When Pd3VSe4 (space group P-43m) is calculated with r2SCAN+rVV10, the V–Se nearest-neighbor distance is 2.37 Å and the Pd–Se nearest-neighbor distance is 2.46 Å. When Cr2Pt9V (space group P4/mmm) is calculated with r²SCAN, the Cr–Pt nearest-neighbor distance is 2.73 Å, the shortest Pt–Pt distance is 2.73 Å and the V–Pt nearest-neighbor distance is 2.73 Å. When Bi12O20Zn sillenite is calculated with r²SCAN, the Zn–O nearest-neighbor distance is 1.99 Å and the Bi–O nearest-neighbor distance is 2.07 Å. We ran r²SCAN on BaMgPdSn2 (space group I-4m2) and found that its Mg–Sn nearest-neighbor distance is 2.80 Å, its Pd–Sn nearest-neighbor distance is 2.80 Å and its Ba–Sn nearest-neighbor distance is 3.65 Å. We ran r2SCAN+rVV10 on Cs2Te3Zr (space group Cmcm) and found that its Zr–Te nearest-neighbor distance is 2.70 Å and its Cs–Te nearest-neighbor distance is 3.79 Å. When B2 RhZr is calculated with r²SCAN, the Zr–Rh nearest-neighbor distance is 2.84 Å. When ScCo5Al4 (space group P4/mmm) is calculated with r²SCAN, the Co–Al nearest-neighbor distance is 2.46 Å and the Sc–Co nearest-neighbor distance is 2.66 Å. When InNSr3 (space group C2/m) is calculated with r2SCAN+rVV10, the Sr–N nearest-neighbor distance is 2.35 Å and the shortest In–In distance is 2.86 Å. We ran r²SCAN on Y4Ag3Zn (space group Pmm2) and found that its Ag–Zn nearest-neighbor distance is 2.90 Å, its shortest Ag–Ag distance is 2.94 Å, its Y–Ag nearest-neighbor distance is 3.05 Å and its Y–Zn nearest-neighbor distance is 3.06 Å. When Pd2AuBi (space group P4/mmm) is calculated with r²SCAN, the Pd–Au nearest-neighbor distance is 2.86 Å and the Pd–Bi nearest-neighbor distance is 2.93 Å. When Ni3Se4V (space group P-43m) is calculated with r²SCAN, the V–Se nearest-neighbor distance is 2.34 Å and the Ni–Se nearest-neighbor distance is 2.35 Å. When F6GeTe2Zn3 (space group C2) is calculated with r²SCAN, the Ge–F nearest-neighbor distance is 1.77 Å, the Zn–F nearest-neighbor distance is 2.01 Å and the Zn–Te nearest-neighbor distance is 2.58 Å. We ran r2SCAN+rVV10 on Br6Cs2HgS (space group I4/mmm) and found that its Hg–Br nearest-neighbor distance is 2.49 Å, its S–Br nearest-neighbor distance is 2.49 Å and its Cs–Br nearest-neighbor distance is 3.91 Å. When F6NaPbSc (space group P-31c) is calculated with r²SCAN, the Sc–F nearest-neighbor distance is 2.02 Å, the Na–F nearest-neighbor distance is 2.27 Å and the Pb–F nearest-neighbor distance is 2.48 Å. When AgCdO2 (space group C2/m) is calculated with r²SCAN, the Ag–O nearest-neighbor distance is 2.06 Å and the Cd–O nearest-neighbor distance is 2.33 Å. When Cl2Cs2F4Pa (space group C2/m) is calculated with r2SCAN+rVV10, the Pa–F nearest-neighbor distance is 2.16 Å, the Pa–Cl nearest-neighbor distance is 2.74 Å and the Cs–F nearest-neighbor distance is 3.06 Å. We ran r²SCAN on Co3Mg2Zn (space group R-3m) and found that its shortest Co–Co distance is 2.42 Å, its Co–Zn nearest-neighbor distance is 2.48 Å and its Mg–Co nearest-neighbor distance is 2.84 Å. When CsHfNaO3 (space group Cmcm) is calculated with r²SCAN, the Hf–O nearest-neighbor distance is 1.90 Å, the Na–O nearest-neighbor distance is 2.39 Å and the Cs–O nearest-neighbor distance is 3.01 Å. We ran r²SCAN on InSc5Si2 (space group I4/mcm) and found that its shortest Si–Si distance is 2.68 Å, its Sc–Si nearest-neighbor distance is 2.75 Å and its Sc–In nearest-neighbor distance is 3.06 Å. When C4H5AgN4O3 (space group P2_1) is calculated with r2SCAN+rVV10, the N–H nearest-neighbor distance is 1.02 Å, the C–H nearest-neighbor distance is 1.08 Å, the O–N nearest-neighbor distance is 1.24 Å, the C–N nearest-neighbor distance is 1.32 Å and the Ag–N nearest-neighbor distance is 2.16 Å. When Al3MgPt4Y2 (space group P-4m2) is calculated with r²SCAN, the Pt–Al nearest-neighbor distance is 2.46 Å, the Mg–Pt nearest-neighbor distance is 2.62 Å and the Y–Pt nearest-neighbor distance is 3.13 Å. We ran r²SCAN on Ba4Nb4O11 (space group P4/mmm) and found that its Nb–O nearest-neighbor distance is 2.03 Å and its Ba–O nearest-neighbor distance is 2.89 Å. When BiBr6In2Rb (space group R3) is calculated with r2SCAN+rVV10, the Bi–Br nearest-neighbor distance is 2.87 Å, the In–Br nearest-neighbor distance is 3.15 Å and the Rb–Br nearest-neighbor distance is 3.27 Å. When AgCd2F8Tl (space group Pmmm) is calculated with r²SCAN, the Tl–F nearest-neighbor distance is 2.21 Å, the Cd–F nearest-neighbor distance is 2.25 Å and the Ag–F nearest-neighbor distance is 2.43 Å. When F12K2ScV3 (space group R-3m) is calculated with r2SCAN+U, the Sc–F nearest-neighbor distance is 2.00 Å, the V–F nearest-neighbor distance is 2.00 Å and the K–F nearest-neighbor distance is 2.91 Å. When AsHfPd (space group I4/mmm) is calculated with r²SCAN, the Hf–As nearest-neighbor distance is 2.66 Å and the Pd–As nearest-neighbor distance is 2.71 Å. When Fe4TiV (space group F-43m) is calculated with r²SCAN, the shortest Fe–Fe distance is 2.39 Å, the Ti–Fe nearest-neighbor distance is 2.81 Å and the V–Fe nearest-neighbor distance is 2.81 Å. When Zr3NiRhAuZn3 (space group P-6) is calculated with r²SCAN, the Ni–Zn nearest-neighbor distance is 2.57 Å, the Au–Zn nearest-neighbor distance is 2.61 Å, the Rh–Zn nearest-neighbor distance is 2.66 Å and the Zr–Ni nearest-neighbor distance is 2.75 Å. When Sn3TeZr5 (space group P6_3/mcm) is calculated with r²SCAN, the Zr–Te nearest-neighbor distance is 2.88 Å, the Zr–Sn nearest-neighbor distance is 2.90 Å and the shortest Zr–Zr distance is 3.06 Å. When FeSc2Zr (space group Cmcm) is calculated with r²SCAN, the Zr–Fe nearest-neighbor distance is 2.58 Å and the Sc–Fe nearest-neighbor distance is 2.71 Å. When Cl8HgMn2Sn (space group P2/m) is calculated with r2SCAN+U+rVV10, the Mn–Cl nearest-neighbor distance is 2.54 Å, the Hg–Cl nearest-neighbor distance is 2.65 Å and the Sn–Cl nearest-neighbor distance is 2.79 Å. We ran r2SCAN+U on Ra2Pu2O7 (space group Imma) and found that its Pu–O nearest-neighbor distance is 2.02 Å and its Ra–O nearest-neighbor distance is 2.64 Å.